Q: What does PET-MAD-S 1.6 (machine-learned potential) give for Nb5TaP6 [Imm2, #44]?
A: The lowest optical phonon at the zone centre (negative if imaginary) is 120.1 cm⁻¹.

Q: What does MACE-MPA-0+D3(BJ) (machine-learned potential) give for an atomically thin sheet of ordered Cd0.5Zn0.5Cl2 [C2/m, #12] (2-layer)?
A: The cleavage energy is 0.23 J/m2.

Q: What does vdW-DF give for ordered Zr0.5Ti0.5N(110) surface [P4/mmm, #123] (d_slab = 8.8 Å)?
A: The density of states within about 0.2 eV of the Fermi level is 0.429 states/eV per atom.

Q: What does DFT (PBEsol) give for the (11-20) surface of NiAs-type AlAs [P63/mmc] (9.4 Å film)?
A: The mean distance to the nearest neighbour is 2.538 Å, the distance between the film's outermost nuclei is 8.125 Å and the shortest distance between two atoms is 2.494 Å.

Q: What does DFT (PBEsol) give for Al2CTe [R3m, #160] (remark: without LO-TO splitting)?
A: The highest zone-center phonon frequency is 686 cm-1.

Q: What does DFT (PBEsol) give for the (11-20) surface of Na2PdC2 [P-3m1] (8.9 Å film)?
A: The electron affinity is 3.15 eV.

Task: estimate the PBE+D3 result for a neutral O vacancy (site 3 of 4) in MgZn5O6 [R3] (24-atom cell).
Answer: calculated widest gap near the Fermi level 1.298 eV and calculated gap between filled and empty levels 1.298 eV

Q: What does DFT (PBEsol) give for ZnAgCa2 [Amm2, #38]?
A: The formation energy is -0.26 eV/atom.

Task: estimate the DFT (PBEsol) result for ordered Hf0.5Zr0.5O2(010) surface [P2_1/m, #11] (d_slab = 3.6 Å).
Answer: ionization energy 6.14 eV

Q: What does WC give for substitutional B on the C site (next to 4 Nb and 2 Ta) in ordered Ta0.6Nb0.4C [I4/mmm, #139] (10% B substitution)?
A: The density of states within about 0.4 eV of the Fermi level is 0.324 states/eV per atom.

Task: estimate the DFT (PBEsol) result for Ag4Cu3Al [Pmm2].
Answer: lattice constant a 2.827 Å, lattice constant b 8.770 Å and lattice constant c 4.685 Å

Q: What does DFT (PBEsol) give for Ga2InB3N3P3 [P31m, #157] (remark: doubtful: it includes the strain energy of another functional's geometry)?
A: The energy of mixing from InBNP and GaBNP in the P3m1 structure is -1.697 meV/atom.

Task: estimate the DFT-LDA result for ZnCu(11-20) surface [R-3m, #166] (d_slab = 3.9 Å).
Answer: mean distance to the nearest neighbour 2.465 Å, distance between the film's outermost nuclei 2.593 Å and shortest distance between two atoms 2.349 Å

Task: estimate the r2SCAN meta-GGA result for Ge substituting for Si in C40 VSi2 [P6222] (16.7% Ge).
Answer: density of states within about 0.4 eV of the Fermi level 0.443 states/eV per atom

Task: estimate the PBEsol+D3(BJ) result for Bi2Ca(001) surface [Cmcm, #63] (d_slab = 9.1 Å).
Answer: work function 3.65 eV

Q: What does DFT (PBE) give for the (001) surface of CoCu3 [Cmcm] (7.0 Å film)?
A: The net magnetic moment is 0.40 μB/atom.